First-principles data

| Compound | Space group | System | Theory | Remark | Result | experimental value |
|---|---|---|---|---|---|---|
| B₂NP | P4̄m2 | under 4 GPa pressure | DD-RSH-CAM | - | theoretical band gap 2.12 eV | - |
| BaRh₃B₂ | P6/mmm | biaxial ε∥ = -2%, (0001) plane | r²SCAN+SOC | - | density of states within about 0.2 eV of the Fermi level 0.373 states/eV per atom; energy relative to the unstrained cell 14.40 meV/atom; mean in-plane stress, positive in tension -8.172 GPa | - |
| monoclinic digallium trisulfide | - | - | r²SCAN+rVV10 | - | theoretical smallest direct gap 2.275 eV | band gap 3.2 eV |
| AgRhS2 | R3m | - | HSE | - | density 6.303 g/cm³; mean distance to the nearest neighbour 2.381 Å; lattice constant a 3.540 Å; lattice constant c 20.02 Å; shortest distance from Rh to another atom 2.351 Å | - |
| Rh₃Cu₂In | P4/mmm | - | rev-vdW-DF2 | doubtful: it includes the strain energy of another functional's geometry | formation energy -0.01 eV/atom | - |
| RbInPH | P6₃mc | - | LDA | doubtful: it includes the strain energy of another functional's geometry | formation energy -0.35 eV/atom | - |
| TiRhCu₂ | P4/nmm | - | LDA | - | theoretical band gap 0.00 eV | - |
| ordered Cd₀.₅Mg₀.₅S | Pmn2₁ | uniaxially strained by +1.2% along [001] | r²SCAN+D3(BJ)-ATM | - | volume 23.7 Å³/atom | - |
| ordered Ba₀.₅Ca₀.₅LiP | P3̄m1 | - | M05 | - | theoretical band gap 2.19 eV | - |
| BeB₂C₂ | Pnnm | - | r²SCAN | - | theoretical band gap 1.60 eV | - |
| ZrTi₂TaGe₂ | P4mm | - | r²SCAN | - | formation energy -0.64 eV/atom | - |
| TiNiSi | P63mc | - | r²SCAN | - | formation energy -0.83 eV/atom | - |
| SrAgAuAl₃ | P6₃/mmc | - | HSE12 | - | theoretical band gap 0.00 eV | - |
| Ba4SiGeS4Se4 | Pm | +1.5% uniaxial strain along [010] | r²SCAN | - | volume 29.6 Å³/atom | - |
| MgAgCl3 | R-3 | - | HSE | - | theoretical band gap 4.55 eV | - |
| AlB₃Sb₃As | Pm | - | GGA-PBEsol | - | density of states within about 0.4 eV of the Fermi level 0.131 states/eV per atom | - |
| WCo2Ni | P4/mmm | - | SOGGA | doubtful: the average over energy may be far from the value at the Fermi level itself, and can even change the other way | density of states within about 0.2 eV of the Fermi level 0.511 states/eV per atom | - |
| MgScHf | I4mm | - | r²SCAN | - | theoretical band gap 0.00 eV | - |
| Zn₃Sn₂SiP₆ | C2 | - | HSE | - | theoretical band gap 1.46 eV | - |
| Al₂PtPd | P4/mmm | - | HSE12s | - | theoretical band gap 0.00 eV | - |
| La₆InSn₃ | Pmm2 | - | r²SCAN | doubtful: it relaxed to a cell whose proportions differ from the given one's by over 8% | volume 33.4 Å³/atom | - |
| Ca₂Pd₂Cd | Immm | - | MACE-MPA-0 (machine-learned potential) | - | formation energy -0.67 eV/atom | - |
| ZrPd3Au2 | Cmmm | +2% biaxial strain in the (001) plane | LDA | - | density of states within about 0.2 eV of the Fermi level 0.343 states/eV per atom | - |
| BaPtPb3 | I4mm | - | LDA | - | formation energy -0.51 eV/atom | - |